crystal & symmetry & method & remark & reciprocal of the direction-averaged inverse hole effective mass [mₑ] \\
\hline
Ge2In2O5 & P-3m1 & rVV10 & doubtful & 1.183 \\